Calculated properties

CuPt$_5$ (space group Cmmm)
functional: r²SCAN
density of states within about 0.4 eV of the Fermi level: 0.996 states/eV per atom

α-MgCl$_2$, freestanding sheet, N = 4 layers
functional: PET-OMat-S+D3(BJ) (machine-learned potential)
cleavage energy: 0.2 J/m²

Ir$_4$Fe$_3$InO$_{14}$ (space group R$\bar{3}$m)
functional: GGA-PBEsol
remark: not the ground state
Poisson's ratio (Hill average): 0.307
longitudinal speed of sound in a polycrystal: 5.769 km/s
transverse speed of sound in a polycrystal: 3.046 km/s
elastic Debye temperature: 461.9 K

Sn$_2$Pt$_2$MnLi (space group P$\bar{4}$m2)
functional: LDA+SOC
magnetic moment: 0.6 μB per atom

MnMoV$_6$ (space group Cmmm)
functional: SevenNet-0 (machine-learned potential)
formation energy: -0.1 eV per atom

Al$_3$RhMg$_2$ (space group R$\bar{3}$m), substitutional iridium impurity at the rhodium site, 25% Ir-doped
functional: PBEsol+DMFT
largest lasting moment of a d shell in the paramagnet: 0.000 μB
largest instantaneous moment of a d shell: 1.045 μB

(100)-oriented MgYbGe surface (space group Pnma), 14.4 Å thin film
functional: GGA-PBEsol
surface energy: 1.1 J/m²

Ba6Mg2In (space group Fmmm), (001) surface, 9.1 Å film
functional: r2SCAN+SOC
remark: doubtful: it includes the strain energy of another functional's geometry
surface energy: 0.4 J/m²

TaS$_2$ (space group R$\bar{3}$m), substitutional fluorine impurity at the sulfur site (site 1 of 2), on 1 of 16 sublattice sites
functional: r²SCAN
density of states within about 0.4 eV of the Fermi level: 0.450 states/eV per atom

ordered Mn$_2$IrRh$_2$PtAl$_{1.5}$Ga$_{0.5}$ (space group Fmm2)
functional: HSE
density of states within about 0.4 eV of the Fermi level: 0.131 states/eV per atom
spin polarisation near the Fermi level: 20.19 %
largest spin moment on one atom: 4.163 μB

GaCu$_2$RuSc$_4$ (space group R$\bar{3}$m)
functional: r²SCAN
lattice constant a: 4.596 Å
lattice constant c: 22.61 Å

FeLi$_6$Cl$_8$ Suzuki phase, substitutional bromine impurity at the chlorine site (6-fold site), 12.5% Br-doped
functional: AM05
spin polarisation near the Fermi level: -100 %
net spin moment of the cell: 4 μB
largest spin moment on one atom: 3.452 μB

In$_3$RhIr$_2$Mg$_3$ (space group P$\bar{6}$2m), neutral boron interstitial defect, 27 atoms per supercell
functional: GGA-PBEsol
density of states within about 0.4 eV of the Fermi level: 0.402 states/eV per atom

HfCs$_2$Br$_4$ClI (space group I4mm)
functional: GW (G0W0 from HSE06)
calculated band gap: 5.4 eV

ZnBaS$_2$ (space group P4$_2$/m)
functional: GGA-PBEsol
density: 3.623 g/cm³
mean distance to the nearest neighbour: 2.540 Å
lattice constant a: 6.894 Å
lattice constant c: 5.146 Å
mean distance from S to its 2 nearest neighbours: 2.357 Å

AgCo$_4$Ta (space group F$\bar{4}$3m)
functional: LDA
density of states within about 0.4 eV of the Fermi level: 1.448 states/eV per atom
spin polarisation near the Fermi level: -28.12 %
largest spin moment on one atom: 0.421 μB

Pb4SeTe2S (space group Cmmm)
functional: r²SCAN
remark: doubtful
hole mass (harmonic mean over directions): 0.107 m_e

(001)-oriented Ca$_2$BN$_2$Cl surface (space group Pnma), 9.0 Å thin film
functional: optB88-vdW
electron affinity: 2.7 eV

VTi$_2$WO$_8$ (space group Cmmm)
functional: r2SCAN+D3(BJ)
remark: not the ground state
formation energy: -2.9 eV per atom

(010)-oriented Cu$_2$USr$_2$S$_5$ surface (space group C2/m), 3.9 Å thin film
functional: GGA-PBEsol
electron affinity: 3.3 eV

Al$_3$WHf$_2$ (space group R$\bar{3}$m)
functional: GGA-PBEsol
volume: 17 Å³ per atom

Ni$_3$Sb$_2$As$_2$ (space group P2$_1$/c), substitutional cobalt impurity at the nickel site (8-fold site), on 1 of 12 sublattice sites
functional: r2SCAN+rVV10
remark: doubtful: it includes the strain energy of another functional's geometry
substitution energy: 0.3 eV

SrRhGe3 (space group I4mm), (100) surface, 4.4 Å film
functional: GGA-PBEsol
surface energy: 1.0 J/m²

(0001)-oriented Te surface (space group P3$_1$21), 6.0 Å thin film
functional: HSE
ionization energy: 6.0 eV
measured: Te (P3121): ionisation energy 4.9 eV (photoemission threshold)

(110)-oriented Pt$_3$Fe$_2$Mo surface (space group P4/mmm), 3.8 Å thin film
functional: HSE
remark: doubtful
density of states within about 0.2 eV of the Fermi level: 0.311 states/eV per atom

A15 Nb3Al (space group Pm-3n), Rh substituting for Nb, 1 in 24
functional: SOGGA
density of states within about 0.4 eV of the Fermi level: 1.131 states/eV per atom

Ni$_3$Cu$_3$Sb$_2$ (space group Fmmm)
functional: revTPSS
remark: doubtful: it includes the strain energy of another functional's geometry
formation energy: -0.1 eV per atom

(11$\bar{2}$0)-oriented PtSrBa surface (space group P3m1), 4.4 Å thin film
functional: r2SCAN+D3(BJ)
ionization energy: 2.4 eV

BiSn$_3$Ag$_4$Ba$_2$ (space group P$\bar{4}$m2), substitutional antimony impurity at the tin site (4-fold site), on 1 of 12 sublattice sites
functional: r2SCAN+SOC
density of states within about 0.4 eV of the Fermi level: 0.442 states/eV per atom

TiCu$_2$Te$_3$, substitutional iodine impurity at the tellurium site (next to 3 Cu and 2 Ti) in a sheet, 5.56% I-doped
functional: r2SCAN+SOC
density of states within about 0.4 eV of the Fermi level: 0.384 states/eV per atom

As$_2$Se$_3$ (space group P$\bar{3}$m1), freestanding sheet, N = 2 layers
functional: LDA
electron effective mass: 0.09 electron masses

L12 TiIr3 (space group Pm-3m), Cr substituting for Ti, 1 in 8
functional: TM
substitution energy: 2.0 eV